Calculated properties

compound, system, theory, remark, result
gaseous RuF2(CO)4, name: tetracarbonyldifluororuthenium, G0W0@ωB97X-D3(BJ)//ωB97X-D3(BJ), not checked against measurements, "binding energy of occupied level 7 counted down from the HOMO, degenerate levels counted once 13.4 eV; binding energy of occupied level 8 counted down from the HOMO, degenerate levels counted once 15.9 eV; binding energy of occupied level 9 counted down from the HOMO, degenerate levels counted once 17.1 eV; binding energy of occupied level 10 counted down from the HOMO, degenerate levels counted once 17.6 eV; binding energy of occupied level 11 counted down from the HOMO, degenerate levels counted once 17.9 eV; binding energy of occupied level 12 counted down from the HOMO, degenerate levels counted once 20.2 eV"
gaseous MoSCl4, name: tetrachlorosulfidomolybdenum, G0W0@ωB97X-D3(BJ)//ωB97X-D3(BJ), not checked against measurements, "binding energy of occupied level 7 counted down from the HOMO, degenerate levels counted once 13.9 eV; binding energy of occupied level 8 counted down from the HOMO, degenerate levels counted once 14.0 eV; binding energy of occupied level 9 counted down from the HOMO, degenerate levels counted once 14.4 eV; binding energy of occupied level 10 counted down from the HOMO, degenerate levels counted once 14.5 eV; binding energy of occupied level 11 counted down from the HOMO, degenerate levels counted once 22.3 eV; binding energy of occupied level 12 counted down from the HOMO, degenerate levels counted once 24.8 eV"
gaseous NbCl5(PH3), name: pentachloro(phosphine)niobium, G0W0@ωB97X-D3(BJ)//ωB97X-D3(BJ), not checked against measurements, "binding energy of occupied level 7 counted down from the HOMO, degenerate levels counted once 14.0 eV; binding energy of occupied level 8 counted down from the HOMO, degenerate levels counted once 14.0 eV; binding energy of occupied level 9 counted down from the HOMO, degenerate levels counted once 14.3 eV; binding energy of occupied level 10 counted down from the HOMO, degenerate levels counted once 15.4 eV; binding energy of occupied level 11 counted down from the HOMO, degenerate levels counted once 22.4 eV; binding energy of occupied level 12 counted down from the HOMO, degenerate levels counted once 24.6 eV"
gaseous MnMe, name: methylmanganese, G0W0@ωB97X-D3(BJ)//ωB97X-D3(BJ), not checked against measurements; a ground state's spin is unsure, "binding energy of occupied level 7 counted down from the HOMO, degenerate levels counted once 13.5 eV; binding energy of occupied level 8 counted down from the HOMO, degenerate levels counted once 13.8 eV; binding energy of occupied level 9 counted down from the HOMO, degenerate levels counted once 21.1 eV"
gaseous Fe(CO)3(PF3), name: tricarbonyl(trifluorophosphine)iron, G0W0@ωB97X-D3(BJ)//ωB97X-D3(BJ), not checked against measurements; a ground state's spin is unsure, "binding energy of occupied level 7 counted down from the HOMO, degenerate levels counted once 13.1 eV; binding energy of occupied level 8 counted down from the HOMO, degenerate levels counted once 15.0 eV; binding energy of occupied level 9 counted down from the HOMO, degenerate levels counted once 15.1 eV; binding energy of occupied level 10 counted down from the HOMO, degenerate levels counted once 15.3 eV; binding energy of occupied level 11 counted down from the HOMO, degenerate levels counted once 15.7 eV; binding energy of occupied level 12 counted down from the HOMO, degenerate levels counted once 16.0 eV"
gaseous HfMe(OMe), name: methoxo(methyl)hafnium, G0W0@ωB97X-D3(BJ)//ωB97X-D3(BJ), not checked against measurements, "binding energy of occupied level 7 counted down from the HOMO, degenerate levels counted once 15.8 eV; binding energy of occupied level 8 counted down from the HOMO, degenerate levels counted once 21.5 eV; binding energy of occupied level 9 counted down from the HOMO, degenerate levels counted once 22.2 eV; binding energy of occupied level 10 counted down from the HOMO, degenerate levels counted once 30.4 eV"
gaseous TaF5(AsH3), name: (arsine)pentafluorotantalum, G0W0@ωB97X-D3(BJ)//ωB97X-D3(BJ), not checked against measurements, "binding energy of occupied level 7 counted down from the HOMO, degenerate levels counted once 16.7 eV; binding energy of occupied level 8 counted down from the HOMO, degenerate levels counted once 16.9 eV; binding energy of occupied level 9 counted down from the HOMO, degenerate levels counted once 17.3 eV; binding energy of occupied level 10 counted down from the HOMO, degenerate levels counted once 22.4 eV; binding energy of occupied level 11 counted down from the HOMO, degenerate levels counted once 35.8 eV; binding energy of occupied level 12 counted down from the HOMO, degenerate levels counted once 36.7 eV"
gaseous GeClI2, name: chlorodiiodogermyl radical, G0W0@ωB97X-D3(BJ)//ωB97X-D3(BJ), not checked against measurements, "binding energy of occupied level 7 counted down from the HOMO, degenerate levels counted once 11.6 eV; binding energy of occupied level 8 counted down from the HOMO, degenerate levels counted once 12.3 eV; binding energy of occupied level 9 counted down from the HOMO, degenerate levels counted once 12.7 eV; binding energy of occupied level 10 counted down from the HOMO, degenerate levels counted once 13.0 eV; binding energy of occupied level 11 counted down from the HOMO, degenerate levels counted once 13.0 eV; binding energy of occupied level 12 counted down from the HOMO, degenerate levels counted once 13.4 eV"
gaseous CoCp(chd), "name: (1,3-cyclohexadiene)(cyclopentadienyl)cobalt", G0W0@ωB97X-D3(BJ)//ωB97X-D3(BJ), not checked against measurements, "binding energy of occupied level 7 counted down from the HOMO, degenerate levels counted once 9.2 eV; binding energy of occupied level 8 counted down from the HOMO, degenerate levels counted once 10.8 eV; binding energy of occupied level 9 counted down from the HOMO, degenerate levels counted once 11.6 eV; binding energy of occupied level 10 counted down from the HOMO, degenerate levels counted once 12.3 eV; binding energy of occupied level 11 counted down from the HOMO, degenerate levels counted once 13.0 eV; binding energy of occupied level 12 counted down from the HOMO, degenerate levels counted once 13.4 eV"
gaseous Sc(MeCp)2, name: bis(methylcyclopentadienyl)scandium, G0W0@ωB97X-D3(BJ)//ωB97X-D3(BJ), not checked against measurements, "binding energy of occupied level 7 counted down from the HOMO, degenerate levels counted once 12.2 eV; binding energy of occupied level 8 counted down from the HOMO, degenerate levels counted once 12.5 eV; binding energy of occupied level 9 counted down from the HOMO, degenerate levels counted once 13.0 eV; binding energy of occupied level 10 counted down from the HOMO, degenerate levels counted once 13.2 eV; binding energy of occupied level 11 counted down from the HOMO, degenerate levels counted once 14.4 eV; binding energy of occupied level 12 counted down from the HOMO, degenerate levels counted once 14.6 eV"
gaseous Ru(dmbd)(CO)2, "name: dicarbonyl(2,3-dimethylbutadiene)ruthenium", G0W0@ωB97X-D3(BJ)//ωB97X-D3(BJ), not checked against measurements, "binding energy of occupied level 7 counted down from the HOMO, degenerate levels counted once 13.4 eV; binding energy of occupied level 8 counted down from the HOMO, degenerate levels counted once 13.9 eV; binding energy of occupied level 9 counted down from the HOMO, degenerate levels counted once 14.5 eV; binding energy of occupied level 10 counted down from the HOMO, degenerate levels counted once 14.8 eV; binding energy of occupied level 11 counted down from the HOMO, degenerate levels counted once 15.0 eV; binding energy of occupied level 12 counted down from the HOMO, degenerate levels counted once 15.1 eV"
gaseous CF2=CH, "name: 2,2-difluorovinyl radical", G0W0@ωB97X-D3(BJ)//ωB97X-D3(BJ), not checked against measurements, "binding energy of occupied level 7 counted down from the HOMO, degenerate levels counted once 18.3 eV; binding energy of occupied level 8 counted down from the HOMO, degenerate levels counted once 18.5 eV; binding energy of occupied level 9 counted down from the HOMO, degenerate levels counted once 18.8 eV; binding energy of occupied level 10 counted down from the HOMO, degenerate levels counted once 20.0 eV; binding energy of occupied level 11 counted down from the HOMO, degenerate levels counted once 21.7 eV; binding energy of occupied level 12 counted down from the HOMO, degenerate levels counted once 25.3 eV"
gaseous MoCp2(OMe)2, name: bis(cyclopentadienyl)dimethoxomolybdenum, G0W0@ωB97X-D3(BJ)//ωB97X-D3(BJ), not checked against measurements, "binding energy of occupied level 7 counted down from the HOMO, degenerate levels counted once 10.3 eV; binding energy of occupied level 8 counted down from the HOMO, degenerate levels counted once 12.6 eV; binding energy of occupied level 9 counted down from the HOMO, degenerate levels counted once 12.7 eV; binding energy of occupied level 10 counted down from the HOMO, degenerate levels counted once 13.2 eV; binding energy of occupied level 11 counted down from the HOMO, degenerate levels counted once 13.3 eV; binding energy of occupied level 12 counted down from the HOMO, degenerate levels counted once 13.6 eV"
gaseous Si(CH2Ph)F3, name: (benzyl)trifluorosilane, G0W0@ωB97X-D3(BJ)//ωB97X-D3(BJ), -, "binding energy of occupied level 7 counted down from the HOMO, degenerate levels counted once 14.6 eV; binding energy of occupied level 8 counted down from the HOMO, degenerate levels counted once 14.7 eV; binding energy of occupied level 9 counted down from the HOMO, degenerate levels counted once 15.4 eV; binding energy of occupied level 10 counted down from the HOMO, degenerate levels counted once 15.8 eV; binding energy of occupied level 11 counted down from the HOMO, degenerate levels counted once 16.1 eV; binding energy of occupied level 12 counted down from the HOMO, degenerate levels counted once 16.3 eV"
gaseous NbCl5, name: niobium pentachloride, G0W0@ωB97X-D3(BJ)//ωB97X-D3(BJ), not checked against measurements, "binding energy of occupied level 7 counted down from the HOMO, degenerate levels counted once 14.4 eV; binding energy of occupied level 8 counted down from the HOMO, degenerate levels counted once 24.9 eV; binding energy of occupied level 9 counted down from the HOMO, degenerate levels counted once 25.4 eV; binding energy of occupied level 10 counted down from the HOMO, degenerate levels counted once 25.8 eV"
gaseous CrCl, name: chromium monochloride, G0W0@ωB97X-D3(BJ)//ωB97X-D3(BJ), not checked against measurements, "binding energy of occupied level 7 counted down from the HOMO, degenerate levels counted once 11.5 eV; binding energy of occupied level 8 counted down from the HOMO, degenerate levels counted once 22.9 eV"
gaseous Mo(NtBu)F2, name: (tert-butylimido)difluoromolybdenum, G0W0@ωB97X-D3(BJ)//ωB97X-D3(BJ), not checked against measurements, "binding energy of occupied level 7 counted down from the HOMO, degenerate levels counted once 13.6 eV; binding energy of occupied level 8 counted down from the HOMO, degenerate levels counted once 13.9 eV; binding energy of occupied level 9 counted down from the HOMO, degenerate levels counted once 13.9 eV; binding energy of occupied level 10 counted down from the HOMO, degenerate levels counted once 14.3 eV; binding energy of occupied level 11 counted down from the HOMO, degenerate levels counted once 14.4 eV; binding energy of occupied level 12 counted down from the HOMO, degenerate levels counted once 14.4 eV"
gaseous IrH(chd), "name: (1,3-cyclohexadiene)hydridoiridium", G0W0@ωB97X-D3(BJ)//ωB97X-D3(BJ), not checked against measurements, "binding energy of occupied level 7 counted down from the HOMO, degenerate levels counted once 11.8 eV; binding energy of occupied level 8 counted down from the HOMO, degenerate levels counted once 12.3 eV; binding energy of occupied level 9 counted down from the HOMO, degenerate levels counted once 12.6 eV; binding energy of occupied level 10 counted down from the HOMO, degenerate levels counted once 13.0 eV; binding energy of occupied level 11 counted down from the HOMO, degenerate levels counted once 14.2 eV; binding energy of occupied level 12 counted down from the HOMO, degenerate levels counted once 14.9 eV"
gaseous RuCp(SiH3)(CO), name: carbonyl(cyclopentadienyl)(silyl)ruthenium, G0W0@ωB97X-D3(BJ)//ωB97X-D3(BJ), not checked against measurements, "binding energy of occupied level 7 counted down from the HOMO, degenerate levels counted once 12.2 eV; binding energy of occupied level 8 counted down from the HOMO, degenerate levels counted once 12.4 eV; binding energy of occupied level 9 counted down from the HOMO, degenerate levels counted once 13.5 eV; binding energy of occupied level 10 counted down from the HOMO, degenerate levels counted once 14.2 eV; binding energy of occupied level 11 counted down from the HOMO, degenerate levels counted once 14.9 eV; binding energy of occupied level 12 counted down from the HOMO, degenerate levels counted once 15.0 eV"
gaseous Co(acac)(CO), name: (acetylacetonato)(carbonyl)cobalt, G0W0@ωB97X-D3(BJ)//ωB97X-D3(BJ), not checked against measurements, "binding energy of occupied level 7 counted down from the HOMO, degenerate levels counted once 9.3 eV; binding energy of occupied level 8 counted down from the HOMO, degenerate levels counted once 9.3 eV; binding energy of occupied level 9 counted down from the HOMO, degenerate levels counted once 9.7 eV; binding energy of occupied level 10 counted down from the HOMO, degenerate levels counted once 10.0 eV; binding energy of occupied level 11 counted down from the HOMO, degenerate levels counted once 10.2 eV; binding energy of occupied level 12 counted down from the HOMO, degenerate levels counted once 10.7 eV"
gaseous Zr(SH)2, name: bis(sulfanyl)zirconium, G0W0@ωB97X-D3(BJ)//ωB97X-D3(BJ), not checked against measurements; a ground state's spin is unsure, "binding energy of occupied level 7 counted down from the HOMO, degenerate levels counted once 13.8 eV; binding energy of occupied level 8 counted down from the HOMO, degenerate levels counted once 21.7 eV; binding energy of occupied level 9 counted down from the HOMO, degenerate levels counted once 36.3 eV; binding energy of occupied level 10 counted down from the HOMO, degenerate levels counted once 37.4 eV"